Compound & Space group & System & Theory & Remark & Result \\
\hline
Cs2LiScCl6 & R-3m & substitutional Mg impurity at the Li site & r²SCAN+rVV10 with HSE06 band edges & further charges may be stable & donor level (+/0) above Ev 4.17 eV; donor ionization energy (+/0) 1.24 eV \\
HfS2 & R-3m & missing S atom, 6c (0, 0, 0.21) & DD-RSH-CAM & - & double donor level (2+/+) above Ev 1.56 eV; double donor level (2+/+) below Ec 0.50 eV \\